First-principles data

We ran DFT (r2SCAN) on a Ti$_2$AlC/CdS(0001) stack and found that its interfacial energy γ is -1.50 J/m2.
When the tetragonal LaOCl(001)/cubic Cu$_3$TaSe$_4$(100) interface is calculated with r2SCAN+rVV10 with HSE06 band edges, the hole barrier from the film into the substrate is -2.51 eV and the electron barrier from the substrate into the film is 0.696 eV.
When cubic SrMg(100) on a rock-salt MgO(100) substrate is calculated with r2SCAN+rVV10, the minimum interfacial distance is 2.17 angstrom and the interface dipole Δ is 1.37 eV.
We ran r2SCAN+rVV10 on P63/mmc Tm(0001) on P63mc AlN(0001)A and found that its minimum interfacial distance is 2.21 angstrom and its interface dipole Δ is 0.346 eV.
We ran r2SCAN+rVV10 on olivine-type BeAl$_2$O$_4$(100) on a hexagonal BeO(10$\bar{1}$0) substrate and found that its work of separation W$_{sep}$ is 3.17 J/m2, its minimum interfacial distance is 1.64 angstrom and its interface dipole Δ is -0.0355 eV.
We ran r2SCAN+rVV10 on β-SiB$_3$(010) on a PbFCl-type LaSF(001) substrate and found that its work of separation W$_{sep}$ is 0.770 J/m2, its minimum interfacial distance is 2.21 angstrom and its interface dipole Δ is 0.148 eV.
We ran DFT (r2SCAN) on a (001)-oriented Hf$_2$Ta$_4$N$_3$ surface [P4$_2$/mnm, #136] and found that its surface energy is 2.6 J/m2.
When cubic InSb(100) on a tetragonal BaHI(001) substrate is calculated with r2SCAN+rVV10, the work of separation W$_{sep}$ is 0.434 J/m2, the minimum interfacial distance is 3.29 angstrom and the interface dipole Δ is 0.325 eV.
We ran DFT (r2SCAN) on Sc$_3$InO [P6$_3$/mmc, #194] and found that its ΔE$_f$ is -1.6 eV per atom.
We ran DFT (r2SCAN) on Nb2SiS [Pmm2] and found that its bulk modulus B is 173 GPa.
When the cubic RbCaF$_3$(100)/hexagonal CdSe(10$\bar{1}$0) interface is calculated with r2SCAN+rVV10 with HSE06 band edges, the hole barrier from the film into the substrate is -3.73 eV and the electron barrier from the substrate into the film is 3.53 eV.
We ran DFT (r2SCAN) on Hf$_4$Ta$_2$AlC$_5$ [P$\bar{6}$2m, #189] and found that its ρ is 12.23 g/cm3, its energy relative to competing phases is 4 meV atom⁻¹, its cohesive energy (E$_{coh}$) is 7.84 eV per atom and its D(E$_F$) is 0.19 per eV per atom.
We ran r2SCAN+rVV10 on rock-salt KH(100) on a scheelite-type SrZnF$_4$(001) substrate and found that its work of separation W$_{sep}$ is 0.526 J/m2, its minimum interfacial distance is 2.56 angstrom and its interface dipole Δ is -1.47 eV.
When Fm-3m Ca(111) on Fm-3m CaO(100) is calculated with r2SCAN+rVV10 (remark: this method failed a lab check: work of separation), the work of separation W$_{sep}$ is 0.549 J/m2.
We ran r2SCAN+rVV10 on NaB$_7$C$_2$ [P4/mmm, #123] (partner: Ag(111)) and found that its DFT (r2SCAN+rVV10) work of adhesion to the silver (111) surface is 1.62 J/m2, its wetting ratio W$_{ad}$/2γ with Ag(111) (r²SCAN+rVV10) is 0.69 and its r2SCAN+rVV10 interfacial energy with Ag(111) is 1.53 J/m2.
We ran r2SCAN+rVV10 with HSE06 band edges on monolayer MoS$_2$ in contact with Sb(01$\bar{1}$2) (remark: this method failed a lab check: a barrier's change between two contacts, against spectra) and found that its Schottky barrier to the conduction band is 0.307 eV and its Schottky barrier to the valence band is 1.77 eV.